First-principles data

formula, space group, case, functional, remark, result
InCu4Ca, F-43m, "substitutional Zr on the Ca site, 1 in 4", DFT-LDA, -, density of states within about 0.4 eV of the Fermi energy 0.351 states/eV per atom
La2BiO2, I4/mmm, "Fe substituting for Bi, 20% Fe", LDA (VWN), -, density of states within about 0.4 eV of the Fermi energy 0.396 states/eV per atom; spin polarization near the Fermi level -48.02 %; total spin magnetic moment of the cell 2.891 μB; max. atomic spin moment m_s 3.137 μB
BiMn2Te, P-6m2, "neutral H in an interstitial position, 32-atom cell", DFT (PBEsol), -, density of states within about 0.4 eV of the Fermi energy 0.782 states/eV per atom; spin polarization near the Fermi level -44.70 %; total spin magnetic moment of the cell 54.54 μB; max. atomic spin moment m_s 3.487 μB
CaMg2Rh, Pnma, -, HSE06 hybrid DFT, -, density of states within about 0.4 eV of the Fermi energy 0.397 states/eV per atom
TaWS2Se2, -, "neutral Se vacancy (next to 1 Ta and 2 W) in a sheet, 36-atom cell", r2SCAN meta-GGA, -, density of states within about 0.4 eV of the Fermi energy 0.371 states/eV per atom
manganic phosphate, Pnma, "substitutional Ti on the Mn site, 25% Ti", DFT (PBEsol), not the ground state, density of states within about 0.4 eV of the Fermi energy 0.125 states/eV per atom; spin polarization near the Fermi level 95.70 %; total spin magnetic moment of the cell 13 μB; max. atomic spin moment m_s 3.837 μB
Ti3HfCN3, Amm2, "neutral C interstitial, 32-atom cell", HSEsol, -, density of states within about 0.4 eV of the Fermi energy 0.265 states/eV per atom
VTi2ZrN4, F222, "neutral Ti-on-vanadium antisite, 32-atom cell", r2SCAN meta-GGA, -, density of states within about 0.4 eV of the Fermi energy 0.389 states/eV per atom; spin polarization near the Fermi level 6.33 %; total spin magnetic moment of the cell 1.621 μB; max. atomic spin moment m_s 1.811 μB
InY4S2, P2_1/m, "neutral Y interstitial, 28-atom cell", BEEF-vdW, -, density of states within about 0.4 eV of the Fermi energy 0.665 states/eV per atom
W5VN6, P-6m2, "substitutional O on the N site (site 1 of 3), 1 in 24", DFT (PBEsol), -, density of states within about 0.4 eV of the Fermi energy 0.479 states/eV per atom
Sr4SbTe3, Pm-3m, "substitutional Pb on the Sb site, 1 in 4", DFT (PBEsol), -, density of states within about 0.4 eV of the Fermi energy 0.444 states/eV per atom
HfSrP2, R3m, "neutral Sr-site vacancy, 28-atom cell", HSE06 hybrid DFT, -, density of states within about 0.4 eV of the Fermi energy 0.199 states/eV per atom
SnMo3S7Te, P3m1, -, r2SCAN+rVV10, -, density of states within about 0.4 eV of the Fermi energy 0.081 states/eV per atom
IrMgO4, Pnc2, "substitutional P on the O site (next to 2 Ir and 1 Mg), 1 in 16", vdW-DF2, -, density of states within about 0.4 eV of the Fermi energy 0.634 states/eV per atom
Al2Ti5N3, R-3m, -, DFT-LDA, -, density of states within about 0.4 eV of the Fermi energy 0.461 states/eV per atom
Zn9CuRu2, P4/mmm, "neutral Zn-on-Cu antisite, 48-atom cell", r2SCAN meta-GGA, -, density of states within about 0.4 eV of the Fermi energy 0.385 states/eV per atom
Ga3BN2As2, P1, -, DFT (PBEsol), doubtful: it relaxed to a cell whose proportions differ from the given one's by over 8%, density of states within about 0.4 eV of the Fermi energy 0.077 states/eV per atom
Mo4V3, R-3, -, HISS, -, density of states within about 0.4 eV of the Fermi energy 0.614 states/eV per atom
Pd2Ir7La3, C2/m, -, HSE06 hybrid DFT, -, density of states within about 0.4 eV of the Fermi energy 0.571 states/eV per atom
InZr4C2S, P-6m2, "neutral S-site vacancy, 32-atom cell", vdW-DF-C09, -, density of states within about 0.4 eV of the Fermi energy 0.314 states/eV per atom
AlV3, P4/mmm, "substitutional Cr on the vanadium site (9-fold site), 1 in 24", r2SCAN+rVV10, -, density of states within about 0.4 eV of the Fermi energy 0.819 states/eV per atom
NiMg2S2O2, Cmmm, -, DFT (PBEsol), -, density of states within about 0.4 eV of the Fermi energy 0.279 states/eV per atom; spin polarization near the Fermi level 29.10 %; max. atomic spin moment m_s 0.275 μB
RhRuBaP2, I-4m2, "neutral Ru-site vacancy, 25-atom cell", r2SCAN meta-GGA, -, density of states within about 0.4 eV of the Fermi energy 0.399 states/eV per atom
Sn3MoVTe10, Cm, -, MVS, -, density of states within about 0.4 eV of the Fermi energy 0.516 states/eV per atom; spin polarization near the Fermi level 16.99 %; max. atomic spin moment m_s 1.574 μB
Ti6N, P-31m, -, HSE06 hybrid DFT, -, density of states within about 0.4 eV of the Fermi energy 0.463 states/eV per atom
AuFe2Hf5, I4/mcm, -, HSE06 hybrid DFT, -, density of states within about 0.4 eV of the Fermi energy 0.615 states/eV per atom
InSc2S4, I4_1/amd, "neutral In-site vacancy, 28-atom cell", DFT-LDA, -, density of states within about 0.4 eV of the Fermi energy 0.184 states/eV per atom
HfSeTe, Cm, "substitutional Sb on the Te site (site 4 of 5), 1 in 10", r2SCAN+D3(BJ), -, density of states within about 0.4 eV of the Fermi energy 0.172 states/eV per atom
CeCoSi, P4/nmm, "neutral Ce-on-Co antisite, 24-atom cell", DFT (PBEsol), -, density of states within about 0.4 eV of the Fermi energy 2.152 states/eV per atom; spin polarization near the Fermi level 22.56 %; total spin magnetic moment of the cell 5.795 μB; max. atomic spin moment m_s 0.441 μB
Ga4CuAg, P4/mmm, "substitutional Mg on the Ag site, 1 in 4", r2SCAN meta-GGA, -, density of states within about 0.4 eV of the Fermi energy 0.288 states/eV per atom
Y6ZnTe3S2, C2/m, -, r2SCAN meta-GGA, -, density of states within about 0.4 eV of the Fermi energy 0.393 states/eV per atom
Au4Ta, I4/mmm, "substitutional Ti on the Ta site, 1 in 5", r2SCAN+D3(BJ), -, density of states within about 0.4 eV of the Fermi energy 0.450 states/eV per atom